First-principles data

Q: What does Boltzmann equation in r2SCAN give for NiGa12O19 (#148) (temperature: 300)?
A: The mean phonon Γ/ω at 300 K (r2SCAN BTE) is 1.62 % and the fraction of the phonon thermal conductivity carried by interband tunneling at 300 K (r2SCAN BTE) is 8.63 %.

Q: What does Boltzmann equation in r2SCAN+rVV10 give for SbAsTe3 (R3m) (temperature: 300)?
A: The mean phonon Γ/ω at 300 K (r2SCAN BTE) is 11.20 %.

Task: estimate the Boltzmann equation in r2SCAN+rVV10 result for SrGd2ThAs4 (P2/c) (temperature: 300).
Answer: mean phonon Γ/ω at 300 K (r2SCAN BTE) 0.54 % and fraction of the phonon thermal conductivity carried by interband tunneling at 300 K (r2SCAN BTE) 2.51 %

Q: What does Boltzmann equation in r2SCAN+rVV10 give for RbAgCdTe2 (#66)?
A: The mean phonon Γ/ω at 300 K (r2SCAN BTE) is 21.80 %.

Task: estimate the Boltzmann equation in r2SCAN result for Cs3CuGeTe4 (#19) (temperature: 300).
Answer: mean phonon Γ/ω at 300 K (r2SCAN BTE) 9.11 %

Q: What does Boltzmann equation in r2SCAN+rVV10 give for Pb4MgSe5 (C2/m) (temperature: 300)?
A: The mean phonon Γ/ω at 300 K (r2SCAN BTE) is 8.38 %.

Q: What does Boltzmann equation in r2SCAN give for KZnCrO4F (Pna21) (temperature: 300)?
A: The mean phonon Γ/ω at 300 K (r2SCAN BTE) is 6.03 % and the fraction of the phonon thermal conductivity carried by interband tunneling at 300 K (r2SCAN BTE) is 61.70 %.

Q: What does Boltzmann equation in r2SCAN+rVV10 give for K2AuBi (#63) (temperature: 300)?
A: The mean phonon Γ/ω at 300 K (r2SCAN BTE) is 13.81 %.

Task: estimate the Boltzmann equation in r2SCAN result for YNbN2 (#194) (temperature: 300).
Answer: mean phonon Γ/ω at 300 K (r2SCAN BTE) 0.30 % and fraction of the phonon thermal conductivity carried by interband tunneling at 300 K (r2SCAN BTE) 0.11 %

Q: What does Boltzmann equation in r2SCAN+rVV10 give for ordered W0.875Mo0.125Se2 (#187)?
A: The mean phonon Γ/ω at 300 K (r2SCAN BTE) is 0.22 % and the direction-averaged lattice thermal conductivity κL at 300 K from dispersion-corrected r2SCAN is 32.4 W m-1 K-1.

Task: estimate the Boltzmann equation in r2SCAN result for GdLu3O6 (Ia-3) (temperature: 300).
Answer: mean phonon Γ/ω at 300 K (r2SCAN BTE) 1.48 %